{"compound": "CuAgC8N6", "space_group": "Cm, No. 8", "method": "r2SCAN+D3(BJ)", "remark": "doubtful: it relaxed to a cell whose proportions differ from the given one's by over 8%", "mean atomic volume [Å^3/atom]": 14.1}
{"compound": "SrCaNH", "space_group": "Imma", "method": "PET-OMAD-S (machine-learned potential)", "mean atomic volume [Å^3/atom]": 17.4}
{"compound": "BaSrF2", "space_group": "R-3m", "method": "PET-MAD-S 1.6 (machine-learned potential)", "mean atomic volume [Å^3/atom]": 28.4}
{"compound": "CuSiF6", "space_group": "P-1", "method": "r2SCAN", "mean atomic volume [Å^3/atom]": 10.8}